{"compound": "Si(111), with one H on each top Si atom", "system": "one impact of a neutral 25 eV Ar atom, incident along the normal, on a line that passes 1.72 Å from H 1.5 Å above the top and 1.72 Å from Si at the top, slab at 0 K", "method": "r²SCAN", "remark": "not checked against measurements; a longer run might end differently; one trajectory, not a mean", "lasting energy change (of the relaxed slab holding the Ar and whatever left it, at rest, over the untouched slab and the free projectile) [eV]": 7.00}
{"compound": "α-cristobalite SiO2(101) with 4.9 single silanols per nm²", "system": "one impact of a neutral 25 eV Ar atom, incident along the normal, on a line that passes 0.60 Å from H 0.1 Å above the top and 1.31 Å from O 0.3 Å below the top, slab at 0 K", "method": "PBEsol on r²SCAN geometries", "remark": "not checked against measurements; one trajectory, not a mean", "lasting energy change (of the relaxed slab holding the Ar and whatever left it, at rest, over the untouched slab and the free projectile) [eV]": 2.21}
{"compound": "fluorinated monoclinic HfO2(-111), with 18.3 F per nm²", "system": "one impact of a neutral 75 eV Ar atom, incident along the normal, aimed at a point 0.1 Å from the middle of the widest gap between the top atoms, on a line that passes 1.73 Å from F 1.0 Å above the top and 1.85 Å from F 0.3 Å above the top, slab at 0 K", "method": "r²SCAN", "remark": "not checked against measurements; an atom too slow to escape was removed all the same; one trajectory, not a mean", "lasting energy change (of the relaxed slab and whatever left it, at rest, over the untouched slab and the free projectile) [eV]": 9.43}
{"compound": "GaN(0001), with three Cl for every four top Ga atoms", "system": "one impact of a neutral 25 eV Ar atom, incident along the normal, aimed at a point 0.1 Å from the highest Ga atom, on a line that passes 1.78 Å from Cl 1.8 Å above the top and 1.85 Å from Cl 1.8 Å above the top, slab at 0 K", "method": "RPBE on r²SCAN geometries", "remark": "not checked against measurements; one trajectory, not a mean", "lasting energy change (of the relaxed slab and whatever left it, at rest, over the untouched slab and the free projectile) [eV]": 2.56}
{"compound": "β-Si₃N₄(0001) with 6.0 NH₂ and 6.0 NH groups per nm², F-substituted at 4.0 NH₂ sites per nm²", "system": "one impact of a neutral 50 eV Ar atom, incident along the normal, aimed at a point 0.1 Å from the highest Si atom, on a line that passes 0.54 Å from H 0.8 Å above the top and 0.95 Å from N at the top, slab at 0 K", "method": "PBEsol on r²SCAN geometries", "remark": "not checked against measurements; a longer run might end differently; one trajectory, not a mean", "lasting energy change (of the relaxed slab and whatever left it, at rest, over the untouched slab and the free projectile) [eV]": 5.88}
{"compound": "pristine Ru(0001)", "system": "one impact of a neutral 50 eV Ar atom, normal impact on a slab at 0 K, aimed 0.1 Å away from the topmost Ru, with a top Ru atom 0.10 Å off the incident axis and another Ru, 2.0 Å deep, 1.48 Å off it", "method": "RPBE on r²SCAN geometries", "remark": "not checked against measurements; one trajectory, not a mean", "lasting energy change (of the relaxed slab and whatever left it, at rest, over the untouched slab and the free projectile) [eV]": 7.41}